First-principles data

Calculations on RbCuC2 in P4/mmm with PET-OMat-S (machine-learned potential) yield a formation enthalpy of 0.22 eV atom⁻¹.

Calculations on Au substituting for Cu in RbCu4Se3 in P4/mmm (1 in 16) with r2SCAN yield an a-axis lattice constant of 4.035 Å, a unit cell dimension c of 10.12 Å, a mean dopant–neighbour distance over the 9 closest atoms of 2.929 Å and a change in cell volume per atom of 2.260 %.

With PBEsol, we obtain for the (100) surface of In2GaAl2As5 in C2 (4.6 Å film) a surface formation energy of 0.96 J/m2.

Calculations on palladium-site platinum (Pt(Pd)) in B19 TiPd (1 in 16) with r2SCAN yield a density of states within about 0.4 eV of the Fermi energy of 1.061 states/eV per atom.

Calculations on Bi substituting for Sn in CaIrGaSn in Cmc21 (1 in 8) with r2SCAN yield an a-axis lattice constant of 4.279 Å, a b of 10.65 Å, a unit cell dimension c of 7.287 Å, a mean dopant–neighbour distance over the 12 closest atoms of 3.137 Å and a change in cell volume per atom of 0.602 %.

With HSE06, we obtain for oxygen-site nitrogen (N(O)) (4-fold site) in BaCaCuBiO5 in P4mm (1 in 20) (remark: doubtful: it includes the strain energy of another functional's geometry) an energy of substitution of 3.75 eV.

With PBEsol, we obtain for a thin (010)-oriented layer of lanthanum palladium germanide La3Pd3Ge (about 9 Å thick (on the ordered crystal's own axes)) a density of states within about 0.2 eV of the Fermi energy of 0.715 states/eV per atom.

With r2SCAN, we obtain for a neutral H interstitial in BiF3 in Pnma (32-atom cell) a net μ_spin per cell of 1 μB and a maximum atom-resolved spin moment of 0.208 μB.

With r2SCAN, we obtain for the sodium lithium neptunium oxide Na2Li2NpO5 in Cm a maximum atom-resolved spin moment of 0.960 μB.

With r²SCAN+D3(BJ), we obtain for NbS2 in Cm an a-axis lattice constant of 5.772 Å, a b of 3.332 Å, a unit cell dimension c of 6.364 Å, a mass density of 4.470 g cm⁻³, a nearest-neighbor distance averaged over all atoms of 2.472 Å and a mean separation ⟨d⟩ between niobium and its 6 closest neighbors of 2.472 Å. Experiment gives NbS2 (R3m) a density of 4.54 g/cm³.

Calculations on a neutral rhodium-on-magnesium antisite defect (Rh(Mg)) in Mg-Rh-Pd-Ga compound Mg3RhPd2Ga3 in P-62m (27-atom cell, from the pure elements) with PET-OMAD-S (machine-learned potential) (remark: doubtful: it relaxed to a cell whose proportions differ from the given one's by over 8%) yield a formation energy of 0.31 eV.

With r²SCAN+rVV10+SOC, we obtain for the (110) face of lead cadmium sulfide Pb4CdS5 in I4 (19.4 Å film) an ionisation energy of 4.72 eV.

With v2-sregTM, we obtain for the potassium samarium sulfide KSmS2 in R-3m a density of states within about 0.2 eV of the Fermi energy of 1.006 states/eV per atom, a ⟨vF⟩ of 0.568 10⁵ m/s, a spin polarization P close to the Fermi level of 100 % and a maximum atom-resolved spin moment of 5.014 μB.

With PBEsol+DMFT, we obtain for CaFe4Al8 in I4/mmm a largest screened d-shell local moment in the paramagnetic phase of 1.085 μB and a maximum short-time (τ = 0) d-shell moment of 1.965 μB.

With HSE06, we obtain for the Hf-Fe-Rh compound Hf3FeRh2 in P4/mmm a magnetic moment of 0.27 μ_B/atom.

Calculations on a (100)-oriented Ag2CuSbSe4 surface in I-42m (14.3 Å film) with HISS yield an E_vac − EF of 5.47 eV.

Calculations on BaSrCa4P2Sb2 in I4mm with SCAN+rVV10 yield a formation enthalpy of -1.14 eV atom⁻¹.

Calculations on BiPS in P1 with HSE06+D3 (remark: doubtful: the cells may differ in a second way, such as a distortion that only some of them made, so their differences needn't come from the stated change) yield an a-axis lattice constant of 4.504 Å, a b of 5.801 Å, a unit cell dimension c of 6.846 Å, a mass density of 5.853 g cm⁻³ and a mean separation ⟨d⟩ between bismuth and its 2 closest neighbors of 2.657 Å.

Calculations on gallium-site lead (Pb(Ga)) in Zr-In-Ga compound Zr2InGa2 in P4/mbm (1 in 12) with LDA yield a density of states within about 0.4 eV of the Fermi energy of 0.538 states/eV per atom.

With BEEF-vdW, we obtain for a neutral iron vacancy (V(Fe)) in Fe-Co-Pt compound FeCo2Pt in P4/mmm (32-atom cell) a density of states within about 0.4 eV of the Fermi energy of 1.068 states/eV per atom, a spin polarization P close to the Fermi level of -62.35 %, a net μ_spin per cell of 50.23 μB and a maximum atom-resolved spin moment of 2.882 μB.

Calculations on BaV2F6 in P-31m with PBEsol (remark: not the ground state) yield a maximum atom-resolved spin moment of 2.365 μB.

Calculations on a (001)-oriented MoSi2O6 surface in C2/c (7.3 Å film) with HSE06 yield a calculated VBM–CBM gap of 1.08 eV.

With PBEsol, we obtain for the magnesium vanadium oxide MgVO3 in Cmcm an a-axis lattice constant of 5.236 Å, a b of 10.14 Å and a unit cell dimension c of 5.218 Å.

With r2SCAN, we obtain for a neutral palladium-on-cobalt antisite defect (Pd(Co)) in V-Co-Pd compound V6CoPd in Pm-3 (32-atom cell) a density of states within about 0.4 eV of the Fermi energy of 1.193 states/eV per atom.

With MS-PBEl, we obtain for the (010) surface of Ti2NbAl3 in Cmmm (11.9 Å film) an E_vac − EF of 3.87 eV.

With r²SCAN+D3(BJ)-ATM, we obtain for the titanium indium nitride Ti6In2N in P-3m1 a V/N of 16.0 Å^3/atom.

With HSE12s, we obtain for a (11-20)-oriented LaZrSbO6 surface in P312 (10.8 Å film) a calculated VBM–CBM gap of 4.79 eV.

Calculations on a neutral Zn vacancy in ZrMoZn4 in F-43m (24-atom cell) with HSE12 yield a density of states within about 0.4 eV of the Fermi energy of 0.370 states/eV per atom.

Calculations on the Rh-Co-Ag compound RhCo3Ag2 in P1 with PBEsol yield an a-axis lattice constant of 2.664 Å, a b of 5.113 Å, a unit cell dimension c of 6.223 Å, a mass density of 10.41 g cm⁻³, a nearest-neighbor distance averaged over all atoms of 2.469 Å and a mean separation ⟨d⟩ between cobalt and its 12 closest neighbors of 2.611 Å.

Calculations on the (001) face of Ti-Nb compound TiNb2 in Cmcm (7.1 Å film) with r2SCAN yield a nearest-neighbor distance averaged over all atoms of 2.696 Å, a slab thickness d between the centres of the outermost atoms of 4.700 Å and a separation of the closest pair of atoms of 2.623 Å.

With HSE06, we obtain for a thin (001)-oriented layer of Ta-Nb compound TaNb2 (about 10 Å thick, with V for the outermost Nb) a calculated VBM–CBM gap of 0.00 eV.

With HSE06, we obtain for the (100) surface of BeHg3Te4 in I-42m (9.4 Å film) an ionisation energy of 5.87 eV.